Q: What does rev-vdW-DF2 on r2SCAN+rVV10 geometries give for the reaction Si-O + H2O → Si-OH + H-O of one molecule with one Si-O bond in borophosphosilicate glass with three B and two P to 14 Si (modelled as Si28B6P4O75) (at one 1.61 Å bond picked as typical, with the attacked Si bonded to 4 O, and the leaving O to 2 Si at an angle of 144° to the bond) (remark: the same calculation in r2SCAN+rVV10 missed its lab check on reaction energies; the glass is a bond-switching model)?
A: The reaction energy relative to the gas-phase molecule and the pristine glass (negative = exothermic) is 0.35 eV.

Q: What does optB88-vdW//r2SCAN+rVV10 give for the reaction [C4H9S]* + Hf(NMe2)4 → NMe2* + [C4H9S]Hf(NMe2)3 (Hf(NMe2)4 = tetrakis(dimethylamido)hafnium) at a full inhibitor layer of butanethiol (bound by BuSH + OH* → C4H9S* + H2O; 4.1 per nm²), less one molecule per cell, on amorphous MoO3 with an OH density of 4.1 nm⁻², as a model of native Mo oxide (1.46 nm² supercell) (remark: not checked against measurements; in the adsorbed product the ligand only bridges to the surface; one patch of a glass that a learned potential made)?
A: The energy of the adsorbed products relative to the separated reactants is -0.61 eV.

Task: estimate the rev-vdW-DF2//r2SCAN+rVV10 result for HfCl4 adsorbed on (2×1) oxygen-covered Mo(110) surface (½ ML in threefold sites) (1.12 nm² supercell) (remark: not checked against measurements).
Answer: E_ads of the molecule (negative = bound) -2.05 eV

Task: estimate the r²SCAN result for an O atom (bonded to 1 Ga and 2 Zn at 1.84 to 1.95 Å) in amorphous Ga-Zn oxide (Ga:Zn = 1:5) (defect-free, quenched sample 2) (remark: such values missed their lab check; a learned potential made the glass; the sign means little, as η is near 1).
Answer: C_Q(¹⁷O) 4.63 MHz and quadrupolar asymmetry parameter η_Q 0.96

Q: What does harmonic transition-state theory on optB88-vdW//rev-vdW-DF2 give for the reaction Ti(CH3)(Cp)* → Ti(Cp)* + CH3* on Si-terminated C54-TiSi2(111) (remark: the same calculation in rev-vdW-DF2 missed its lab check on barriers)?
A: The 200 °C forward rate constant, log10(k/s⁻¹) is 11.4, the 300 °C forward rate constant, log10(k/s⁻¹) is 11.7, the 400 °C forward rate constant, log10(k/s⁻¹) is 11.8 and the log10 of the site-normalized backward rate constant in s⁻¹ at unit coverages, 300 °C is 1.4.

Task: estimate the r²SCAN result for a Zn atom (bonded to 5 O at 2.01 to 2.20 Å) in amorphous In-Zn oxide (In:Zn = 1:3) (defect-free, quenched sample 3) (remark: such values missed their lab check; a learned potential made the glass).
Answer: C_Q(⁶⁷Zn) 12.4 MHz and quadrupolar asymmetry parameter η_Q 0.62

Task: estimate the HSE result for a nearest-neighbor C_{i}–In_{Si} pair in Si (silicon) (charge 0, spin 1/2, about Cs symmetry, nucleus: Si with 1 C at 1.81 Å and 3 Si at 2.33 to 2.39 Å, 1.81 Å from the atom with the most spin) (remark: sensitive to the k-mesh; rough, as it's sensitive to the k-mesh; the isotropic part lacks core polarization).
Answer: smallest-magnitude principal value of the ²⁹Si hyperfine tensor 27.4 MHz, ²⁹Si principal hyperfine coupling constant (intermediate in magnitude) 28.9 MHz and largest-magnitude principal value of the ²⁹Si hyperfine tensor 31.4 MHz

Task: estimate the transition-state theory on rev-vdW-DF2//r2SCAN+rVV10 result for the reaction NH3(g) + C2H5* → NH2* + C2H6(g) (exchange with a surface group; the molecule's H atom bonds to the surface group's C atom, and the rest of the molecule stays on the surface) at a surface Ga atom on otherwise bare GaN(11-20) (H bonded to a neighbouring N, A = 1.14 nm² per cell) (remark: not checked against measurements).
Answer: base-10 logarithm of the per-site rate (s⁻¹, per free site) of barrier crossing from the gas at 1 Torr and 700 °C -0.1, base-10 logarithm of the per-site rate (s⁻¹, per free site) of barrier crossing from the gas at 1 Torr and 900 °C 0.3, base-10 logarithm of the per-site rate (s⁻¹, per free site) of barrier crossing from the gas at 1 Torr and 1100 °C 0.7, log10 of the surface reaction rate constant in s⁻¹, starting from the adsorbed state, at 700 °C 4.2, log10 of the surface reaction rate constant in s⁻¹, starting from the adsorbed state, at 900 °C 5.7 and log10 of the surface reaction rate constant in s⁻¹, starting from the adsorbed state, at 1100 °C 6.7

Q: What does HSE06 ΔSCF on r2SCAN geometries give for a Ga atom (neighbours O at 1.83, 1.86, 1.90 and 1.91 Å; nearest metal In at 3.23 Å) in amorphous In-Ga-Zn oxide (In:Ga:Zn = 3:1:2) (defect-free, quenched sample 5) (remark: not checked against measurements; a learned potential made the glass)?
A: The Ga 2p core-level shift (CLS) from the mean Ga binding energy in the pristine film is -0.07 eV.

Task: estimate the PBE0-D3(BJ)//ωB97X-D3(BJ) result for gaseous Ge(NMe2)2 (name: bis(dimethylamido)germanium) (remark: not checked against measurements).
Answer: IP_vert 7.41 eV, IP_ad 7.21 eV, AEA 0.12 eV and vertical photodetachment energy of the anion 0.49 eV

Q: What does ωB97M-V/SMD//B3LYP-D4 give for the aqueous cleavage of the P-O bond of [PH(O)2-OPH(O)2]²⁻ by water (3 additional explicit water molecules, pure water, direct pathway without an adduct, not the lowest path found) (remark: this method missed its lab check; continuum solvation is poor at so high a charge)?
A: The free energy of activation ΔG_act (25 °C, max. rise from reactants or any prior minimum) is 131.2 kJ mol⁻¹.

Task: estimate the PBE0-D3(BJ) result for the gas-phase reaction CoF2 → CoF + F.
Answer: Co-F internuclear distance to the outgoing ligand in the undissociated reactant 1.731 Å, total Wiberg-Mayer bond index to the leaving ligand 0.52, relaxed bond stiffness (inverse compliance) of the bond being cleaved 408 N/m, Bader fragment charge of the leaving ligand before dissociation -0.70 e and electronic bond dissociation energy without fragment relaxation 527 kJ mol⁻¹